Relaxed structures from a DFT study of Re at the Σ5 (210)[001] symmetric tilt grain boundary in bcc W

They can include metastable forms and reference structures, such as a clean host or a free molecule. Learned potentials proposed many of the starting structures, and made any amorphous part.

A slab (ReW146), relaxed in r2SCAN with the first 21 atoms held:
147
Lattice="12.676 0 0 0 7.0861 0 0 0 38.6" pbc="T T F"
W 5.509 6.376 17.733
W 2.324 6.441 17.822
W 8.72 6.402 17.778
W 11.882 6.481 17.849
W 0.792 4.147 18.247
W 3.969 4.187 18.225
W 7.107 4.219 18.223
W 10.26 4.182 18.231
W 5.672 1.766 18.973
W 8.247 1.747 19.135
W 3.168 1.678 19.284
W 10.762 1.746 19.426
W 0.662 1.762 19.589
W 5.533 4.149 20.318
W 2.357 4.187 20.337
W 8.745 4.184 20.334
W 11.898 4.22 20.34
W 4.002 6.439 20.74
W 7.122 6.482 20.714
W 0.82 6.38 20.831
W 10.286 6.406 20.784
W 2.316 4.886 6.498
W 11.898 4.887 6.5
W 0.769 2.863 7.105
W 3.87 2.881 7.124
W 10.345 2.881 7.126
W 7.111 2.75 7.166
W 2.37 0.746 7.743
W 11.845 0.748 7.748
W 5.527 0.803 7.741
W 8.691 0.802 7.744
W 0.769 5.673 8.386
W 3.94 5.682 8.373
W 10.276 5.681 8.377
W 7.108 5.752 8.457
W 5.527 3.575 9.098
W 8.69 3.574 9.102
W 2.354 3.543 9.159
W 11.861 3.545 9.162
W 0.769 1.398 9.837
W 3.948 1.42 9.826
W 7.11 1.43 9.847
W 10.268 1.421 9.831
W 5.532 6.383 10.514
W 8.687 6.382 10.518
W 2.365 6.378 10.551
W 11.85 6.378 10.556
W 3.946 4.265 11.245
W 0.768 4.271 11.272
W 7.11 4.26 11.251
W 10.27 4.266 11.254
W 5.522 2.138 11.944
W 8.697 2.138 11.95
W 2.348 2.134 11.966
W 11.865 2.136 11.971
W 7.112 0.009 12.647
W 0.766 0.017 12.689
W 3.929 0.012 12.656
W 10.287 0.014 12.669
W 2.349 4.982 13.395
W 5.522 4.986 13.37
W 8.697 4.987 13.38
W 11.864 4.982 13.402
W 3.936 2.857 14.046
W 7.109 2.857 14.032
W 0.768 2.857 14.088
W 10.28 2.858 14.067
W 2.342 0.713 14.797
W 5.521 0.711 14.758
W 8.703 0.713 14.775
W 11.864 0.718 14.816
W 3.937 5.698 15.517
W 7.11 5.694 15.503
W 10.281 5.707 15.538
W 0.767 5.716 15.569
W 5.536 3.549 16.15
W 2.37 3.558 16.175
W 8.676 3.561 16.162
W 11.855 3.56 16.185
W 3.955 1.411 16.802
W 7.11 1.399 16.758
W 10.23 1.43 16.883
W 0.779 1.455 16.979
W 5.546 1.456 21.583
W 8.775 1.429 21.678
W 2.375 1.412 21.761
W 11.896 1.401 21.805
W 0.794 3.548 22.413
W 3.958 3.563 22.391
W 7.148 3.558 22.376
W 10.33 3.56 22.404
W 2.391 5.7 23.045
W 5.56 5.716 22.991
W 8.724 5.707 23.028
W 11.896 5.693 23.057
W 7.141 0.717 23.748
W 0.806 0.712 23.809
W 3.986 0.714 23.763
W 10.303 0.71 23.786
W 2.392 2.856 24.513
W 5.561 2.856 24.475
W 8.726 2.853 24.495
W 11.893 2.859 24.536
W 0.804 4.983 25.188
W 3.979 4.983 25.172
W 7.142 4.978 25.156
W 10.306 4.984 25.187
W 2.396 0.014 25.908
W 5.565 0.012 25.867
W 8.718 0.015 25.896
W 11.893 0.007 25.914
W 0.807 2.141 26.627
W 3.981 2.132 26.6
W 7.141 2.141 26.596
W 10.307 2.132 26.611
W 2.388 4.262 27.311
W 5.559 4.268 27.293
W 8.727 4.259 27.3
W 11.898 4.265 27.326
W 0.813 6.376 28.032
W 3.962 6.379 28.022
W 7.134 6.383 27.984
W 10.326 6.383 28.04
W 2.383 1.428 28.743
W 5.545 1.409 28.714
W 11.913 1.42 28.733
W 8.729 1.405 28.756
W 3.969 3.544 29.407
W 7.135 3.536 29.423
W 10.322 3.526 29.439
W 0.814 3.586 29.465
W 8.726 5.647 30.116
W 5.55 5.679 30.147
W 2.379 5.706 30.168
W 11.92 5.704 30.173
W 0.797 0.811 30.798
W 3.965 0.79 30.823
W 7.139 0.692 30.874
W 10.308 0.731 30.916
W 2.46 2.902 31.45
W 5.589 2.872 31.487
W 11.838 2.882 31.457
W 8.692 2.887 31.563
W 4.066 4.917 32.058
W 7.168 4.956 32.143
W 10.217 4.965 32.095
Re 8.688 7.012 32.68

A slab (ReW146), relaxed in r2SCAN with the first 21 atoms held:
147
Lattice="12.676 0 0 0 7.0861 0 0 0 38.6" pbc="T T F"
W 5.509 6.376 17.733
W 2.324 6.441 17.822
W 8.72 6.402 17.778
W 11.882 6.481 17.849
W 0.792 4.147 18.247
W 3.969 4.187 18.225
W 7.107 4.219 18.223
W 10.26 4.182 18.231
W 5.672 1.766 18.973
W 8.247 1.747 19.135
W 3.168 1.678 19.284
W 10.762 1.746 19.426
W 0.662 1.762 19.589
W 5.533 4.149 20.318
W 2.357 4.187 20.337
W 8.745 4.184 20.334
W 11.898 4.22 20.34
W 4.002 6.439 20.74
W 7.122 6.482 20.714
W 0.82 6.38 20.831
W 10.286 6.406 20.784
W 11.869 4.814 6.458
W 2.27 4.926 6.504
Re 8.755 4.878 6.562
W 0.741 2.867 7.084
W 3.88 2.902 7.116
W 7.168 2.907 7.113
W 10.303 2.875 7.075
W 11.859 0.732 7.745
W 2.382 0.767 7.719
W 5.519 0.809 7.749
W 8.674 0.772 7.713
W 0.766 5.68 8.396
W 3.951 5.713 8.387
W 7.082 5.714 8.369
W 10.285 5.687 8.388
W 2.354 3.547 9.148
W 5.523 3.592 9.106
W 8.693 3.541 9.15
W 11.861 3.541 9.166
W 0.773 1.406 9.829
W 3.942 1.428 9.822
W 7.1 1.426 9.813
W 10.275 1.408 9.82
W 2.362 6.382 10.535
W 5.52 6.381 10.528
W 8.684 6.38 10.519
W 11.864 6.378 10.58
W 3.94 4.27 11.25
W 7.104 4.27 11.239
W 0.771 4.269 11.27
W 10.277 4.27 11.261
W 5.521 2.143 11.937
W 2.348 2.134 11.96
W 8.697 2.133 11.951
W 11.863 2.139 11.969
W 7.11 0.014 12.644
W 0.766 0.018 12.689
W 3.931 0.016 12.654
W 10.286 0.017 12.671
W 2.349 4.986 13.39
W 5.521 4.987 13.376
W 8.696 4.988 13.378
W 11.864 4.98 13.409
W 3.937 2.859 14.045
W 7.109 2.861 14.028
W 0.768 2.859 14.088
W 10.278 2.858 14.069
W 2.342 0.715 14.799
W 5.521 0.713 14.755
W 8.702 0.712 14.776
W 11.864 0.719 14.815
W 3.937 5.701 15.516
W 7.109 5.695 15.503
W 10.28 5.707 15.538
W 0.767 5.717 15.57
W 5.535 3.548 16.15
W 2.37 3.562 16.173
W 8.675 3.56 16.16
W 11.855 3.559 16.188
W 3.955 1.412 16.801
W 7.109 1.4 16.758
W 10.229 1.429 16.884
W 0.78 1.457 16.98
W 5.546 1.457 21.583
W 8.775 1.431 21.678
W 2.373 1.414 21.765
W 11.896 1.402 21.805
W 0.793 3.55 22.413
W 3.957 3.564 22.391
W 7.148 3.56 22.375
W 10.329 3.562 22.403
W 2.391 5.702 23.046
W 5.56 5.719 22.993
W 8.724 5.71 23.025
W 11.895 5.697 23.059
W 7.14 0.72 23.748
W 0.807 0.716 23.808
W 3.986 0.716 23.765
W 10.302 0.714 23.786
W 2.392 2.861 24.519
W 5.559 2.859 24.475
W 8.725 2.859 24.493
W 11.895 2.863 24.535
W 0.806 4.989 25.188
W 3.978 4.988 25.174
W 7.14 4.981 25.155
W 10.308 4.99 25.184
W 2.397 0.017 25.909
W 5.563 0.019 25.876
W 8.717 0.018 25.89
W 11.894 0.017 25.919
W 0.806 2.146 26.628
W 3.979 2.136 26.605
W 7.14 2.141 26.594
W 10.305 2.136 26.612
W 2.387 4.272 27.313
W 5.557 4.269 27.294
W 8.725 4.271 27.301
W 11.9 4.271 27.32
W 0.806 6.385 28.036
W 3.965 6.384 28.031
W 7.14 6.381 27.981
W 10.319 6.385 28.038
W 2.384 1.431 28.742
W 5.556 1.407 28.737
W 8.726 1.408 28.741
W 11.903 1.431 28.748
W 7.141 3.541 29.398
W 3.974 3.551 29.416
W 10.311 3.55 29.42
W 0.805 3.595 29.459
W 2.375 5.715 30.174
W 5.562 5.681 30.166
W 8.722 5.682 30.169
W 11.91 5.715 30.177
W 7.143 0.742 30.817
W 0.803 0.821 30.815
W 3.944 0.768 30.846
W 10.34 0.767 30.853
W 2.448 2.905 31.449
W 5.578 2.87 31.483
W 8.705 2.871 31.486
W 11.838 2.905 31.451
W 7.14 4.799 32.107
W 4.056 4.939 32.059
W 10.23 4.939 32.062

A slab (ReW146), relaxed in r2SCAN with the first 21 atoms held:
147
Lattice="12.676 0 0 0 7.0861 0 0 0 38.6" pbc="T T F"
W 5.509 6.376 17.733
W 2.324 6.441 17.822
W 8.72 6.402 17.778
W 11.882 6.481 17.849
W 0.792 4.147 18.247
W 3.969 4.187 18.225
W 7.107 4.219 18.223
W 10.26 4.182 18.231
W 5.672 1.766 18.973
W 8.247 1.747 19.135
W 3.168 1.678 19.284
W 10.762 1.746 19.426
W 0.662 1.762 19.589
W 5.533 4.149 20.318
W 2.357 4.187 20.337
W 8.745 4.184 20.334
W 11.898 4.22 20.34
W 4.002 6.439 20.74
W 7.122 6.482 20.714
W 0.82 6.38 20.831
W 10.286 6.406 20.784
W 2.316 4.885 6.498
W 11.899 4.885 6.499
W 0.769 2.862 7.104
W 3.871 2.88 7.124
W 10.345 2.88 7.126
W 7.112 2.749 7.166
W 2.37 0.745 7.742
W 11.846 0.747 7.747
W 5.527 0.802 7.741
W 8.692 0.801 7.744
W 0.77 5.672 8.386
W 3.941 5.681 8.373
W 10.277 5.68 8.377
W 7.109 5.751 8.456
W 5.528 3.574 9.097
W 8.69 3.573 9.101
W 2.354 3.542 9.159
W 11.861 3.544 9.162
W 0.769 1.397 9.837
W 3.948 1.419 9.826
W 7.11 1.429 9.847
W 10.269 1.42 9.831
W 5.532 6.382 10.514
W 8.687 6.381 10.518
W 2.365 6.377 10.551
W 11.85 6.377 10.556
W 3.947 4.264 11.245
W 0.769 4.27 11.271
W 7.11 4.259 11.251
W 10.27 4.265 11.254
W 5.522 2.137 11.943
W 8.698 2.138 11.949
W 2.348 2.134 11.966
W 11.866 2.135 11.97
W 7.112 0.008 12.647
W 0.766 0.016 12.689
W 3.93 0.011 12.656
W 10.287 0.014 12.669
W 2.349 4.981 13.395
W 5.522 4.986 13.37
W 8.697 4.987 13.38
W 11.864 4.982 13.402
W 3.936 2.857 14.046
W 7.11 2.857 14.032
W 0.768 2.856 14.088
W 10.28 2.858 14.067
W 2.342 0.712 14.797
W 5.521 0.71 14.758
W 8.703 0.713 14.775
W 11.864 0.717 14.816
W 3.938 5.697 15.516
W 7.11 5.694 15.503
W 10.28 5.707 15.537
W 0.767 5.716 15.569
W 5.537 3.549 16.15
W 2.37 3.558 16.175
W 8.675 3.56 16.162
W 11.854 3.56 16.184
W 3.955 1.411 16.801
W 7.11 1.399 16.758
W 10.23 1.43 16.883
W 0.779 1.456 16.979
W 5.547 1.456 21.583
W 8.774 1.431 21.678
W 2.374 1.411 21.763
W 11.895 1.399 21.802
W 0.793 3.547 22.413
W 3.959 3.559 22.387
W 7.148 3.56 22.377
W 10.328 3.559 22.401
W 2.392 5.697 23.046
W 5.561 5.717 22.993
W 8.723 5.708 23.025
W 11.894 5.693 23.059
W 7.139 0.719 23.745
W 0.807 0.71 23.805
W 3.986 0.714 23.764
W 10.301 0.712 23.786
W 2.392 2.856 24.517
W 5.56 2.857 24.476
W 8.725 2.857 24.495
W 11.894 2.858 24.532
W 0.806 4.982 25.188
W 3.98 4.981 25.167
W 7.14 4.981 25.16
W 10.306 4.984 25.178
W 2.398 0.014 25.906
W 5.562 0.017 25.878
W 8.717 0.016 25.893
W 11.892 0.014 25.916
W 0.806 2.134 26.618
W 3.978 2.135 26.604
W 7.14 2.137 26.599
W 10.305 2.135 26.611
W 2.393 4.267 27.313
W 5.56 4.266 27.298
W 8.722 4.267 27.305
W 11.894 4.267 27.32
W 0.806 6.377 28.024
W 3.98 6.377 28.011
W 7.14 6.378 28.005
W 10.304 6.378 28.019
W 5.56 1.413 28.743
W 8.722 1.414 28.748
W 2.392 1.413 28.755
W 11.895 1.413 28.76
W 0.805 3.541 29.413
W 3.974 3.546 29.407
W 7.141 3.547 29.408
W 10.309 3.545 29.413
W 2.392 5.696 30.179
W 5.559 5.689 30.177
W 8.724 5.69 30.179
W 11.892 5.697 30.182
W 0.803 0.758 30.846
W 3.97 0.753 30.837
W 7.143 0.763 30.828
W 10.314 0.752 30.845
W 2.388 2.897 31.498
W 5.552 2.892 31.495
W 8.731 2.893 31.499
W 11.897 2.898 31.5
Re 0.806 4.846 32.04
W 3.967 4.884 32.082
W 7.139 4.868 32.085
W 10.318 4.887 32.084
